Computed values

When Zn on Al's site next to a vacancy of O in alpha-Al2O3 (R-3c) (charge +2, spin 1/2, about C1 symmetry) is calculated with r2SCAN on HSE06 geometries, the net unpaired spin on all aluminum atoms combined is -0.01 electrons, the net unpaired spin on all oxygen atoms combined is 0.88 electrons and the net unpaired spin on all zinc atoms combined is 0.13 electrons.

We ran HSE on the (Ca_Al + Li_Al) complex in AlN (q = 0, S = 1/2, approximately C1 symmetry) and found that its net unpaired spin on all aluminum atoms combined is 0.04 electrons, its net unpaired spin on all calcium atoms combined is 0.01 electrons, its net unpaired spin on all lithium atoms combined is 0.05 electrons and its net unpaired spin on all nitrogen atoms combined is 0.90 electrons.

When the (Al_Si + V_O) complex in zircon (ZrSiO₄) (q = 0, S = 1/2, approximate Cs symmetry) is calculated with PBEsol on HSE06 geometries, the net unpaired spin on all aluminum atoms combined is 0.37 electrons, the net unpaired spin on all oxygen atoms combined is 0.31 electrons, the net unpaired spin on all silicon atoms combined is 0.01 electrons and the net unpaired spin on all zirconium atoms combined is 0.31 electrons.

When the (Al_Ge + N_O) complex in tetragonal GeO₂ (q = +1, S = 1/2, approximately C1 symmetry) is calculated with PBEsol on HSE06 geometries (remark: this charge is never the stable one), the net unpaired spin on all aluminum atoms combined is 0.00 electrons, the net unpaired spin on all germanium atoms combined is 0.01 electrons, the net unpaired spin on all nitrogen atoms combined is 0.69 electrons and the net unpaired spin on all oxygen atoms combined is 0.30 electrons.

We ran DD-PBE0 on HSE06 geometries on the (Al_La + N_O) complex in A-type La₂O₃ (charge state +2, total spin 1/2, O site with CN = 4 (avg. O–La 2.39 Å), point group ≈ C1) and found that its net unpaired spin on all aluminum atoms combined is 0.01 electrons, its net unpaired spin on all lanthanum atoms combined is 0.01 electrons, its net unpaired spin on all nitrogen atoms combined is 0.68 electrons and its net unpaired spin on all oxygen atoms combined is 0.31 electrons.

We ran PBEsol on HSE06 geometries on Al on Ga's site next to Li on Ga's site in beta-Ga2O3 (C2/m) (charge +1, spin 3/2, on the Ga site with 4 O at a mean 1.84 Å and the Ga site with 6 O at a mean 2.00 Å, about C1 symmetry) (remark: the ground state is unsure) and found that its net unpaired spin on all aluminum atoms combined is -0.01 electrons, its net unpaired spin on all gallium atoms combined is -0.04 electrons, its net unpaired spin on all lithium atoms combined is -0.01 electrons and its net unpaired spin on all oxygen atoms combined is 3.05 electrons.

We ran HSE on the (Al_Hf + La_Hf) complex in HfZrO₄ (Pc) (ferroelectric orthorhombic phase with alternating (001) planes of Hf and Zr, q = -1, S = 1/2, near-C1 symmetry) (remark: this charge is never the stable one) and found that its net unpaired spin on all aluminum atoms combined is -0.01 electrons, its net unpaired spin on all hafnium atoms combined is 0.00 electrons, its net unpaired spin on all lanthanum atoms combined is 0.01 electrons, its net unpaired spin on all oxygen atoms combined is 1.01 electrons and its net unpaired spin on all zirconium atoms combined is -0.01 electrons.

When the (Al_Hf + Cuᵢ) complex in monoclinic HfO₂ (q = +3, S = 1/2, approximately C1 symmetry) is calculated with r2SCAN on HSE06 geometries, the net unpaired spin on all aluminum atoms combined is 0.00 electrons, the net unpaired spin on all copper atoms combined is 0.00 electrons, the net unpaired spin on all hafnium atoms combined is -0.03 electrons and the net unpaired spin on all oxygen atoms combined is 1.03 electrons.

We ran HSE on Al on Y's site next to Zr on Y's site in cubic Y2O3 (Ia-3) (charge 0, spin 1/2, on the Y site with 6 O at a mean 2.28 Å and the Y site with 6 O at a mean 2.28 Å, about C1 symmetry) and found that its net unpaired spin on all aluminum atoms combined is 0.01 electrons, its net unpaired spin on all oxygen atoms combined is 0.38 electrons, its net unpaired spin on all yttrium atoms combined is 0.62 electrons and its net unpaired spin on all zirconium atoms combined is 0.00 electrons.

We ran DD-PBE0 on HSE06 geometries on the (Al_B + B_N) complex in h-BN (P6₃/mmc) (experimental lattice parameters, q = +1, S = 1/2, approximately Cs symmetry) and found that its net unpaired spin on all aluminum atoms combined is 0.13 electrons, its net unpaired spin on all boron atoms combined is 0.58 electrons and its net unpaired spin on all nitrogen atoms combined is 0.29 electrons.

When the (Al_Si + F_C) complex in 4H-SiC (4H crystal, complex on hexagonal (h) silicon and cubic (k) carbon sites, Q = +1, electron spin 1/2, roughly Cs geometry) is calculated with PBEsol on HSE06 geometries (remark: this charge is never the stable one), the net unpaired spin on all aluminum atoms combined is 0.03 electrons, the net unpaired spin on all carbon atoms combined is 0.24 electrons, the net unpaired spin on all fluorine atoms combined is 0.11 electrons and the net unpaired spin on all silicon atoms combined is 0.62 electrons.

When the (Al_Zr + Sc_Zr) complex in monoclinic ZrO₂ (P2₁/c) (q = -1, S = 1/2, approximately C1 symmetry) is calculated with DD-PBE0 on HSE06 geometries (remark: this charge is never the stable one), the net unpaired spin on all aluminum atoms combined is -0.01 electrons, the net unpaired spin on all oxygen atoms combined is 1.03 electrons, the net unpaired spin on all scandium atoms combined is -0.01 electrons and the net unpaired spin on all zirconium atoms combined is -0.01 electrons.